Computed values

Within rev-vdW-DF2, NbNBr [P3m1] is found to have a formation energy per atom of -0.84 eV/atom. Al1 Bi1 Sb2 Te6 [R3m] was studied in MACE-MPA-0 (machine-learned potential) (remark: doubtful: it includes the strain energy of another functional's geometry), where its formation energy per atom equals -0.23 eV/atom. Pb1 S2 Zn1 [R3m] was studied in DFT (LDA), where its formation energy per atom equals -0.55 eV/atom. Zr2Ta2TiSe10 [P3m1] was studied in vdW-DF-cx, where its formation energy per atom equals -1.11 eV/atom. In2PI [P-6m2] was studied in DFT (LDA) (remark: doubtful: it includes the strain energy of another functional's geometry), where its formation energy per atom equals -0.07 eV/atom. In2AlSb3 [Cc] was studied in MACE-MPA-0+D3(BJ) (machine-learned potential), where its formation energy per atom equals -0.06 eV/atom. Within LAK, Ge1 O6 Si2 [C2] (remark: doubtful: it includes the strain energy of another functional's geometry) is found to have a formation energy per atom of -2.65 eV/atom. TiCd2 [P63/mmc] was studied in SevenNet-l3i5 (machine-learned potential), where its formation energy per atom equals 0.17 eV/atom. Within DFT-r2SCAN, TiAs [Fm-3m] is found to have a formation energy per atom of -0.96 eV/atom. When TiAs (P63/mmc) is measured, the formation enthalpy is -35.8 kcal/mol (298 K). Cu2OSe [P-6m2] was studied in DFT-PBE, where its formation energy per atom equals -0.07 eV/atom. Al4 Nb1 Ti1 [Amm2] was studied in DFT-PBE, where its formation energy per atom equals -0.34 eV/atom. Within DFT-PBEsol, Al1 Br1 Cu1 N1 [R3m] is found to have a formation energy per atom of 0.03 eV/atom. Si1 Sn1 [Pm] was studied in DFT-PBEsol, where its formation energy per atom equals 0.15 eV/atom. Ga1 O3 Sc1 [R32] was studied in DFT (LDA) (remark: doubtful: it includes the strain energy of another functional's geometry), where its formation energy per atom equals -3.01 eV/atom. SnC [P3m1] was studied in rSCAN (remark: doubtful: it includes the strain energy of another functional's geometry), where its formation energy per atom equals 0.77 eV/atom. Ca1 F4 Sn1 [R-3m] was studied in DFT-PBEsol, where its formation energy per atom equals -3.04 eV/atom. Within DFT-PBE, ZrTi2Co3P3 [Ima2] is found to have a formation energy per atom of -1.07 eV/atom. As1 Ca4 Sb1 [I4mm] was studied in MACE-MPA-0 (machine-learned potential), where its formation energy per atom equals -0.89 eV/atom. Within DFT-r2SCAN, MoSSe [P63mc] (remark: doubtful: it includes the strain energy of another functional's geometry) is found to have a formation energy per atom of -0.86 eV/atom. Cd2 Hf1 O6 Zr1 [P4/mmm] was studied in DFT (LDA) (remark: doubtful: it includes the strain energy of another functional's geometry), where its formation energy per atom equals -2.63 eV/atom. Ge1 O6 Si1 Sn1 [P2] was studied in DFT-PBEsol, where its formation energy per atom equals -1.93 eV/atom. Hf1 O6 Ti1 Zr1 [P3m1] was studied in DFT-PBEsol (remark: doubtful: it includes the strain energy of another functional's geometry), where its formation energy per atom equals -3.27 eV/atom. Within DFT-PBE, a sheet of InSbSeTe2 is found to have a formation energy per atom of -0.26 eV/atom. Within DFT-PBE, PrY7MnIn3 [P63mc] is found to have a formation energy per atom of -0.27 eV/atom.